Simulation summary

At the HSE06 on r2SCAN geometries level, an O atom (bonded to 3 In at 2.09 to 2.15 Å) in amorphous In2O3 (defect-free, quenched sample 3) (remark: such values missed their lab check; a learned potential made the glass) shows a ¹⁷O quadrupole coupling C_Q (eQV_zz/h) of 5.21 MHz.

At the r²SCAN level, Co on Ge's site in diamond-cubic Ge (Fd-3m) (net spin 2 μB at charge -1 and 3 μB at charge -2) (remark: depends on the cell's size; this level is far from its measurements) shows a mass-weighted atomic displacement between the relaxed -1 and -2 charge states of 1.04 amu^½ Å and a peak atomic displacement for the -1/-2 charge-state pair of 0.03 angstrom.

According to a collision-limit estimate on PBE0-D3(BJ) with Lindemann falloff, the gas-phase reaction CH3C(O)CHCCH2 → CH3CO + CH2CCH (remark: not checked against measurements) has a log10 of the upper-bound rate coefficient in s⁻¹ (300 °C, 100 Pa N2 buffer gas) of -9.4.

According to LAK on r2SCAN geometries, an In atom (bonded to 4 O and 1 H; to 5 O without the defect; 1.98 Å from the defect) at an O vacancy holding two H (charge 0; as two H on metals; the missing O was bonded to 2 In and 1 Ga; nearest metals Ga at 1.7 Å, In at 2.0 Å, In at 2.4 Å, Ga at 3.3 Å and Zn at 3.8 Å) in InGaZnO4 (amorphous, low density, 4.75 g/cm³) (remark: such values missed their lab check, which had only other elements; a learned potential made the glass) has a ¹¹⁵In quadrupolar coupling constant C_Q of -129 MHz.

At the rev-vdW-DF2 level, Ru(chd)(CO)3 adsorbed on Ru(0001) precovered with 10.1 H per nm² (1.59 nm² cell, chd: 1,3-cyclohexadiene) (remark: the search may have missed a lower arrangement of the layer) shows a net Bader charge of the adsorbate of -1.31 e, a work function shift upon adsorption of -0.70 eV and a largest harmonic frequency of the adsorbed species of 3101 1/cm.

According to DD-PBE0, an O vacancy in amorphous Ga-Zn oxide (Ga:Zn = 2:1) (168-atom sample no. 2) (remark: a learned potential made the glass; not checked against measurements) has a CTL (+2/0) depth from the CBM, most stable site at each charge of 0.80 eV.

According to r2SCAN+rVV10, the reaction Ge2H6(g) → GeH3* + GeH3* (dissociative adsorption; the two halves go to facing atoms of two dimer rows) at whichever two nearby dimer atoms give the lowest path (bare Si and bare Si) on adsorbate-free Si(001)-(2×1) strained biaxially by −3.0% in the surface plane (2.22 nm² surface cell) (remark: not checked against measurements) has an adsorption energy prior to reaction, negative for binding of -0.70 eV and a best-site reaction energy, separated reactants to product (best of the sites found) of -2.51 eV.

At the transition-state theory on r2SCAN+rVV10 level, an isolated Ru adatom on a pseudomorphic Zn monolayer on Cu(100) (remark: not checked against measurements; the adatom is metastable, as it's lower once it enters or rearranges the surface; the adatom is partly embedded, or the surface buckles under it; functionals disagree on its spin; the added element's arrangement is assumed; the prefactor is assumed, and may be tenfold off) shows a k_ex per path, adatom ↔ surface atom (T = 25 °C) of 110 s⁻¹, a k_ex per path, adatom ↔ surface atom (T = 100 °C) of 21000 s⁻¹, a k_ex per path, adatom ↔ surface atom (T = 250 °C) of 8.3e+06 s⁻¹ and a k_ex per path, adatom ↔ surface atom (T = 400 °C) of 2.5e+08 s⁻¹.

According to PBEsol, non-polar orthorhombic (Pbcn) HfO2 with N on 6.25% of the anion sites and compensating vacancies on 3.12% of the O sites (supercell of Hf32O58N4, σ_ij = 0 for all components) (remark: not checked against measurements) has a total energy relative to the ferroelectric orthorhombic phase (Pca21) of 124.3 meV per formula unit.

At the HSE06 level, a Mg atom occupying a Ga lattice site in corundum-type Ga2O3 shows a r_min(Mg–O), charge state q = +1 of 1.91 angstrom, a displacement of Mg from the lattice site in charge state +1 of 0.23 angstrom, a r_min(Mg–O), charge state q = -1 of 2.00 angstrom and a displacement of Mg from the lattice site in charge state -1 of 0.02 angstrom.

According to LDA on r2SCAN+rVV10 geometries, a free-standing (101) film of 2 cation layers cut from tetragonal (P42/nmc) HfO2 (indexed on a 3.6 × 3.6 × 5.2 Å cell, with 4 H2O taken up on each face per 45 Å² cell) (remark: the same calculation in r2SCAN+rVV10 missed its lab check; it may have no barrier to the lower form; only metastable) has a surface energy σ (mean of both faces, relative to the crystal and free H2O at 0 K) of -0.68 J/m^2 and an average adsorption energy E_ads per H2O molecule, referenced to the clean slab (negative if favourable) of -1.463 eV.

According to HSE06, a B atom occupying a Mg lattice site in MgO (lowest-energy configuration for each charge state) (remark: the supercell may bias an open shell's anisotropy; not checked against measurements) has a defect level E(0/-1) − E_v, hydrostatic strain with ΔV/V₀ = -1.5% of 6.361 eV, a defect level E(0/-1) − E_v, hydrostatic strain with ΔV/V₀ = +1.5% of 6.104 eV, a (0/-1) transition level above the valence band maximum under -2% biaxial (001) in-plane strain, for the lowest-energy orientation of 6.330 eV, a (0/-1) transition level above the valence band maximum under +2% biaxial (001) in-plane strain, for the lowest-energy orientation of 5.792 eV, a (0/-1) charge transition level above the VBM at -1% strain under uniaxial stress along [110], most favorable defect orientation of 6.261 eV and a (0/-1) charge transition level above the VBM at +1% strain under uniaxial stress along [110], most favorable defect orientation of 6.113 eV.

According to LC-ωPBE-D3(BJ)/SMD//B3LYP-D4 with no outer waters, the conversion of aqueous [Cu(H2O)4]⁺ and NCS⁻ into dissolved [Cu(NCS)(H2O)3] plus H2O (ligand, in any protonation state: thiocyanate) (remark: the same calculation in ωB97M-V/SMD missed its lab check; the method's mean absolute error on like measurements is 8.8 log units) has a lg K for complex formation at 25 °C of 9.6.

At the HSE06 ΔSCF level, a Si atom (bonded to 3 O at 1.61 to 1.62 Å and 1 Si at 2.43 Å; 1.3 Å from the defect's centre; 4.4 Å into the amorphous SiO2 from the interface) at an O vacancy (charge 0; 3.9 Å into the amorphous SiO2 from the interface) in a stack of model 2 of the SiO2/Si(001) interface (remark: atoms' shifts narrowly missed their lab check; one small model of the interface; the frozen core made Si's shifts 12% too large in test molecules) shows a ΔE_B(Si 2p) relative to the same atom in the defect-free system of -0.56 eV.

According to optB88-vdW//rev-vdW-DF2, Al(CH3CH(CH2)CH3)2(N(CH3)2) adsorbed on Al-terminated γ-TiAl(110) (remark: the same calculation in rev-vdW-DF2 missed its lab check) has an adsorption energy ΔE_ads (exothermic negative) of -1.96 eV and an E_f (vs. Al(s), CH4(g), NH3(g), H2(g)) of 4.50 eV.

According to r²SCAN, H at an interstitial site next to an As atom occupying a Si lattice site in α-quartz SiO2 (charge 0, C1 symmetry, local vibrational mode: the 2nd highest of 4, in a phonon gap) (remark: its lab check passed, but had no case like this) has an ω_harm of 1014 1/cm and a harmonic vibrational frequency of the deuterated defect (H → D) of 985 1/cm.

At the r2SCAN+rVV10 level, the reaction Si-H + CH3OH → Si-OCH3 + H2 of one molecule with one Si-H bond in hydrogenated silicon nitride glass (SiN:H, H atomic fraction 20%) represented by Si44N62H26 (at one 1.48 Å bond picked as typical, with the attacked Si bonded to 1 H and 3 N, and the leaving H to 1 Si, with the molecule beside it, before it reacts) (remark: the glass is a bond-switching model) shows a Bader charge on the attacked Si atom of 2.97 e, a Bader effective charge of the departing H atom of -0.68 e, a net atomic charge of the molecule's O from Bader analysis of -1.19 e and a partial charge (Bader) on the transferred H of 0.61 e.

According to HSE06 on r2SCAN geometries, a Zn atom (bonded to 4 O; 2.66 Å from the defect) at an O vacancy (charge +2; the missing O was bonded to 3 In and 1 Zn; nearest metals In at 2.2 Å, In at 2.6 Å, Zn at 2.7 Å, In at 2.7 Å and In at 3.3 Å) in amorphous InGaZnO_x (In/Ga/Zn molar ratio 2/1/1) (remark: such values missed their lab check; a learned potential made the glass; includes a lasting rearrangement of the glass) has a ⁶⁷Zn NMR quadrupolar coupling parameter C_Q of -29.6 MHz.

According to ωB97M-V//PBE0-D3(BJ), the gas-phase reaction SnH3Et → SnH2 + C2H6 (remark: not checked against measurements) has an enthalpy of activation at 298 K (one step) of 231.8 kJ/mol, a one-step activation free energy at 298 K and 1 bar of 229 kJ/mol, a one-step activation free energy at 500 K and 1 bar of 228 kJ/mol and a one-step activation free energy at 700 K and 1 bar of 226 kJ/mol.

According to r2SCAN on r2SCAN+rVV10 geometries, an O atom (in CO; bonded to C) of the adsorbed product of the step Ru(dmbd)(CO)3 → Ru(dmbd)(CO)2* + CO* (dmbd = 2,3-dimethylbutadiene) on bare Al(111) (coverage 0.91 per nm²) (remark: the product may have lower forms) has a Bader atomic charge q(O) in the electronic ground state of -1.13 e, a Bader charge on O in the core-hole state, including the charge of the hole of -0.74 e and a Bader electrons gained by the adsorbate upon core-hole creation (overestimates the charge transfer) of 1.16.

At the vdW-DF2 level, PhSH adsorbed on bare Mo(110) (coverage 0.89 per nm², reacted: split into C6H5S (on Mo) and H (on Mo), 1 S-H bond opened) (remark: the same calculation in r2SCAN+rVV10 missed its lab check; other products may be lower) shows a reactive chemisorption energy, gas-phase reference (negative = exothermic) of -2.88 eV.

According to r2SCAN + transition-state theory, oxygen vacancy in amorphous mixed In–Ga oxide, metal ratio In:Ga = 1:5 (N = 180 atoms, sample 4) (remark: a learned potential made the glass; not checked against measurements; corrected for the glass's own relaxation) has a log10 of the defect diffusion coefficient in cm²/s at 100 °C, with the Fermi level at the CBM and trapping at charge 0 of -16.3, a log10 of the defect diffusion coefficient in cm²/s at 200 °C, with the Fermi level at the CBM and trapping at charge 0 of -13.0, a log10 of the defect diffusion coefficient in cm²/s at 300 °C, with the Fermi level at the CBM and trapping at charge 0 of -10.9 and a log10 of the defect diffusion coefficient in cm²/s at 400 °C, with the Fermi level at the CBM and trapping at charge 0 of -9.4.

At the r2SCAN+rVV10 on rev-vdW-DF2 geometries level, an ordered monolayer of the thiol C11H24S (R-SH → RS* + ½ H2, R = undecyl) on pristine (111) facet of Pt (remark: this kind of calculation missed its lab check) shows a surface coverage that minimizes the energy per molecule (out of 3.75, 4.28 and 5) of 3.75 molecules/nm².

According to r²SCAN, 4H-SiC (P63mc) with P on 2.08% of the C sites (1.0×10²¹ cm⁻³) (periodic array of neutral dopants, site beside 4 Si (hexagonal), at the undoped r2SCAN lattice, site symmetry 3m) (remark: not checked against measurements; another form is close in energy, and other methods may prefer it) has a mean NN distance d_NN of P of 2.148 angstrom, a shortest distance from P to an atom in its first coordination shell of 2.145 angstrom, a d_max(P–NN) of 2.157 angstrom, a P offset from the regular lattice position of 0.00 angstrom, an average first-nearest-neighbor (1NN) distance at the host site prior to substitution of 1.886 angstrom and an average relative change in lattice parameter for an unconstrained cell of 0.417 %.

At the LC-ωPBE-D3(BJ)/SMD//B3LYP-D4 level, the aqueous cleavage of the Si-Si bond of SiH(OSiH3)(SiH3)-SiH3 (a cluster model of silicon's native oxide) by F⁻ (microsolvated by 3 extra waters, 1 mol/L etchant, associative route) (remark: this method missed its lab check; no saddle was found, so a constrained structure stands in for it) shows a G_rel of the 1st TS (forming Si–F bond, 25 °C, zero at separated reactants) of 51.4 kJ/mol, a ΔG_TS2 (Si-Si breaking, T = 25 °C, relative to the free reactants) of 84.5 kJ/mol and a free energy of the Si–O bond-forming transition state TS3 relative to the isolated reactants at 25 °C of 87.9 kJ/mol.

According to PBEsol, tetragonal TlCu4S3 (P4/mmm, no. 123) (structure optimized with r2SCAN) has a ρ₀λ product along a (constant mean free path approximation) of 21.3 ×10⁻¹⁶ Ω m², a c-axis ρ₀λ figure of merit in the constant-mean-free-path approximation of 70.7 ×10⁻¹⁶ Ω m² and a ρλ product (constant mean free path, from the direction-averaged conductivity) of 27.8 ×10⁻¹⁶ Ω m².

At the B2GP-PLYP-D3(BJ)//ωB97X-D3(BJ) level, the gas-phase dissociative electron attachment e⁻ + Mo(MeCp)(NO) → Mo(NO) + MeCp⁻ (remark: not checked against measurements; a ground state's spin is unsure; spin-contaminated) shows a thermochemical threshold at 0 K of 2.15 eV.

At the ωB97M-V//ωB97X-D3(BJ) level, gaseous VO2Br (name: bromodioxovanadium) shows a V 3d component of the MO hosting the attached electron after geometry relaxation of the anion of 72 %, a V 4s component of the MO hosting the attached electron after geometry relaxation of the anion of 13 %, an O 2p component of the MO hosting the attached electron after geometry relaxation of the anion of 13 % and a √⟨r²⟩ of the excess-electron orbital at the anion's equilibrium structure of 1.2 angstrom.

At the ωB97X-D3(BJ) level, gaseous Si(CH3)3 shows a molecular dipole moment of 0.75 D.

According to r2SCAN+rVV10, H2 adsorbed on amorphous Si3N4 with 4.3 NH2 and 4.3 NH per nm², carrying the product of N-H* + Ru(EtCp)2 → N-Ru(EtCp)* + EtCpH (1.16 nm² supercell) (remark: one patch of a glass that a learned potential made; the precursor's own reaction is doubtful; the slab has a lower form) has a shortest distance from the molecule's H to the surface's Si of 3.13 angstrom and a net Bader charge of the adsorbed molecule of 0.00 e.

According to r2SCAN+rVV10, a Zn atom (in CH3Zn; bonded to C, and to 3 Ir of the surface) of reacted ZnMe2 (split into CH3Zn (on Ir) and CH3 (on Ir)) on Ir(111), with a quarter layer of O in fcc hollows (2×2) (coverage 0.98 per nm²) (remark: other products may be lower) has a Zn–C bond length of 1.93 angstrom, a shortest Zn–Ir bond length to the surface of 2.59 angstrom, a longest Zn–Ir bond length to the surface of 2.65 angstrom and a Δz above the uppermost heavy atom of the adsorbate-free surface of 1.0 angstrom.

According to HSE06, monoclinic Pd3Bi2Se2 (C2/m, no. 12) (r2SCAN-relaxed structure, c < b < a) has a v_F (Fermi-surface average) of 7.64 ×10⁵ m/s.